First-principles data

Compound; Case; Theory; Remark; Initial-state chemical shift of the O 1s binding energy from its mean in the defect-free film [eV]; Initial-state ΔBE(O 1s) vs. the same atom without the defect [eV]
a-InGaZnO (In:Ga:Zn = 10:1:1); "O atom (bonded to 2 In and 1 Ga; to 3 In and 1 Ga without the defect; 1.56 Å from the defect) at an O vacancy (charge +2; the missing O was bonded to 2 In and 1 Ga; nearest metals Ga at 1.3 Å, In at 2.4 Å, In at 2.5 Å, Zn at 2.9 Å and In at 3.3 Å)"; r²SCAN; "not checked against measurements; a learned potential made the glass; includes a lasting rearrangement of the glass; without the cell's charged background, about 0.2 eV higher per unit of positive charge; with the core hole its sign may differ"; -0.10; 0.07
amorphous In-Ga-Zn oxide (In:Ga:Zn = 2:3:1); "O atom (bonded to 4 Ga; 3.78 Å from the defect) at interstitial H (charge -1; as a hydroxyl; nearest metals Ga at 2.6 Å, Ga at 2.6 Å, Ga at 2.8 Å, Ga at 3.4 Å and Zn at 3.4 Å)"; r²SCAN; "not checked against measurements; a learned potential made the glass; it may ionize in a larger cell; metals trap two of the electrons, and in HSE06 such forms are almost never as stable as charge +1; without the cell's charged background, about 0.2 eV higher per unit of positive charge; with the core hole its sign may differ"; 0.19; 0.03
a-InGaZnO (In:Ga:Zn = 1:3:2); "O atom (bonded to 1 Ga and 2 Zn; 3.98 Å from the defect) at an O vacancy (charge 0; the missing O was bonded to 2 Ga and 1 Zn; nearest metals Ga at 1.5 Å, Ga at 1.6 Å, Zn at 1.9 Å, Ga at 3.5 Å and Zn at 3.5 Å)"; r²SCAN; "not checked against measurements; a learned potential made the glass; with the core hole its sign may differ"; 0.38; 0.09
indium gallium oxide (amorphous, 1 In per 2 Ga); "O atom (bonded to 1 In and 2 Ga; 3.13 Å from the defect) at an O vacancy (charge +2; the missing O was bonded to 2 In and 1 Ga; nearest metals Ga at 2.1 Å, In at 2.2 Å, In at 2.4 Å, Ga at 2.9 Å and Ga at 3.4 Å)"; r²SCAN; "not checked against measurements; a learned potential made the glass; without the cell's charged background, about 0.2 eV higher per unit of positive charge; with the core hole its sign may differ"; -0.12; 0.06
indium gallium oxide (amorphous, 2 In per 1 Ga); "O atom (bonded to 1 In and 2 Ga; 3.17 Å from the defect) at interstitial H (charge -1; as H on metal; nearest metals In at 1.9 Å, In at 1.9 Å, Ga at 2.6 Å, In at 3.2 Å and Ga at 3.3 Å)"; r²SCAN; "not checked against measurements; a learned potential made the glass; usually not the lowest form at this charge; includes a lasting rearrangement of the glass; without the cell's charged background, about 0.2 eV higher per unit of positive charge; with the core hole its sign may differ"; -0.46; 0.12
indium gallium oxide (amorphous, 1 In per 5 Ga); "O atom (bonded to 3 Ga; 3.08 Å from the defect) at an O vacancy (charge 0; the missing O was bonded to 3 Ga; nearest metals Ga at 1.4 Å, Ga at 1.7 Å, Ga at 2.1 Å, Ga at 3.1 Å and Ga at 3.6 Å)"; r²SCAN; "not checked against measurements; a learned potential made the glass; with the core hole its sign may differ"; 0.24; 0.02
gallium zinc oxide (amorphous, 1 Ga per 1 Zn); "O atom (bonded to 1 Ga and 3 Zn; to 1 Ga and 2 Zn without the defect; 3.02 Å from the defect) at an O vacancy holding two H (charge 0; as two H on metals; the missing O was bonded to 2 Ga and 1 Zn; nearest metals Ga at 1.7 Å, Ga at 2.9 Å, Ga at 3.1 Å, Zn at 3.6 Å and Ga at 3.7 Å)"; r²SCAN; "not checked against measurements; a learned potential made the glass; includes a lasting rearrangement of the glass; with the core hole its sign may differ"; -0.27; -0.03
a-InGaZnO (In:Ga:Zn = 1:1:2); "O atom (bonded to 2 In and 2 Zn; 2.89 Å from the defect) at an O vacancy holding two H (charge 0; as two H on metals; the missing O was bonded to 2 In and 2 Zn; nearest metals Zn at 1.8 Å, In at 2.2 Å, In at 2.4 Å, Zn at 2.6 Å and Ga at 3.3 Å)"; r²SCAN; "not checked against measurements; a learned potential made the glass; with the core hole its sign may differ"; -0.10; -0.06